Computed values

NbSnS2Se2 in P-6m2, at 1.5 gigapascals by HSE06+D3(BJ) (remark: without LO-TO splitting) -> ω_max(Γ) 386 cm⁻¹
B2PSb in R3m by DFT (PBEsol) (remark: without LO-TO splitting) -> ω_max(Γ) 767 cm⁻¹
ordered In0.75Al0.25As0.5Sb0.5 in P3m1, +2% axial strain in the [0001] direction by DFT (r2SCAN) (remark: without LO-TO splitting) -> ω_max(Γ) 329 cm⁻¹
LaSc3N4 in P-43m by DFT (r2SCAN) (remark: without LO-TO splitting) -> ω_max(Γ) 590 cm⁻¹
CaHfSi2O7 in C2 by DFT (r2SCAN) (remark: without LO-TO splitting) -> ω_max(Γ) 1033 cm⁻¹
Ti4C3N in Pm-3m by DFT (PBEsol) (remark: without LO-TO splitting) -> ω_max(Γ) 604 cm⁻¹
KCaBr3 in Cmcm by PET-OMat-S (machine-learned potential) (remark: without LO-TO splitting) -> ω_max(Γ) 206 cm⁻¹
LaGaSi2 in P-3m1 by PET-MAD-S 1.6 (machine-learned potential) (remark: without LO-TO splitting) -> ω_max(Γ) 342 cm⁻¹
FrLuTe2 in P63/mmc by hybrid DFT (HSE06) (remark: without LO-TO splitting) -> ω_max(Γ) 155 cm⁻¹
Ti3Sn2S5Se5 in P3m1 by rVV10 (remark: without LO-TO splitting) -> ω_max(Γ) 327 cm⁻¹
Ba2GaVO6 in Fm-3m by PET-OMAD-S (machine-learned potential) (remark: without LO-TO splitting) -> ω_max(Γ) 712 cm⁻¹
Al3B2P4Sb in R3m by DFT (r2SCAN) (remark: without LO-TO splitting) -> ω_max(Γ) 739 cm⁻¹
SrInAs in P3m1 by WC (remark: without LO-TO splitting) -> ω_max(Γ) 167 cm⁻¹
PbFCl-type GdOCl by DFT (r2SCAN) (remark: without LO-TO splitting) -> ω_max(Γ) 566 cm⁻¹
L12 Pt3Ag, -1% axial strain in the [110] direction by PET-OMat-S (machine-learned potential) (remark: without LO-TO splitting) -> ω_max(Γ) 191 cm⁻¹
ordered PbGeS0.5Te1.5 in R3m, +3.6% (0001) biaxial strain, out-of-plane dimension fixed by DFT (r2SCAN) (remark: without LO-TO splitting) -> ω_max(Γ) 188 cm⁻¹
Ni2B in I4/mcm, at 6 gigapascals by PET-MAD-S 1.6 (machine-learned potential) (remark: without LO-TO splitting) -> ω_max(Γ) 507 cm⁻¹
cubic MgZrF6 by SOGGA (remark: without LO-TO splitting) -> ω_max(Γ) 653 cm⁻¹
Ta5Ge in Cmmm, lattice fixed to that of Ta5Sn by hybrid DFT (HSE06) (remark: without LO-TO splitting) -> ω_max(Γ) 185 cm⁻¹
Yb4Sb2O in I4/mmm, on the lattice of Eu4Sb2O by MACE-MPA-0 (machine-learned potential) (remark: without LO-TO splitting) -> ω_max(Γ) 232 cm⁻¹
MnCoS2 in P-4m2 by DFT (LDA) (remark: without LO-TO splitting) -> ω_max(Γ) 448 cm⁻¹
ordered MgSe0.25Te0.75 in P-4m2 by DFT (PBEsol) (remark: without LO-TO splitting) -> ω_max(Γ) 290 cm⁻¹
CaYLiS3 in C2/m by DFT (r2SCAN) (remark: without LO-TO splitting) -> ω_max(Γ) 413 cm⁻¹
WMoRhAl9 in P312 by MACE-MPA-0 (machine-learned potential) (remark: without LO-TO splitting) -> ω_max(Γ) 322 cm⁻¹
K2MgSiS4 in I-42m by vdW-DF-C09 (remark: without LO-TO splitting) -> ω_max(Γ) 501 cm⁻¹
C in R-3m, +1.2% [1-100]/[0001] shear strain by r²SCAN+rVV10 (remark: doubtful: the k-mesh, or the interpolation on it, may be too coarse; without LO-TO splitting) -> ω_max(Γ) 1613 cm⁻¹ [experimental value: unstrained C (diamond, Fd-3m): highest zone-centre phonon = 1332 cm⁻¹ (single crystal, Raman)]
ordered Ga0.6Al0.4As0.2Sb0.8 in R3m, -0.8% axial strain in the [0001] direction by DFT (PBEsol) (remark: without LO-TO splitting) -> ω_max(Γ) 329 cm⁻¹
AgSnSb in F-43m by DFT (PBEsol) (remark: without LO-TO splitting) -> ω_max(Γ) 112 cm⁻¹
LaIrAs in I41md, +1% isotropic strain within the (100) plane by PET-MAD-S 1.6 (machine-learned potential) (remark: without LO-TO splitting) -> ω_max(Γ) 225 cm⁻¹
Ni2Sn in Fd-3m by SevenNet-l3i5 (machine-learned potential) (remark: without LO-TO splitting) -> ω_max(Γ) 336 cm⁻¹
Pb2Sn2S3Te in Amm2 by rVV10 (remark: without LO-TO splitting) -> ω_max(Γ) 241 cm⁻¹
Fr2AsCl5 in I4mm by PET-MAD-S 1.6 (machine-learned potential) (remark: without LO-TO splitting) -> ω_max(Γ) 331 cm⁻¹